Simulation summary

With r2SCAN on HSE06 geometries, we obtain for a nearest-neighbor Y_Al–N_i pair in wurtzite aluminum nitride (P63mc) (charge +1, spin 1, about C1 symmetry, nucleus: Al with 4 N at 1.84 to 1.88 Å, 2.75 Å from the atom with the most spin) (remark: the isotropic part lacks core polarization) a ²⁷Al Fermi contact coupling A_iso of 29.7 MHz and a ²⁷Al dipolar hyperfine coupling b (A∥ = a_iso + 2b) of 5.07 MHz.
Calculations on La on Al's site next to a vacancy of O in α-Al2O3 (R-3c) (charge +1, spin 1/2, about C1 symmetry, nucleus: Al with 5 O at 1.81 to 1.96 Å, with the most spin) with HSE06 (remark: the isotropic part lacks core polarization) yield a ²⁷Al Fermi contact coupling A_iso of 239 MHz and a ²⁷Al dipolar hyperfine coupling b (A∥ = a_iso + 2b) of 18.3 MHz.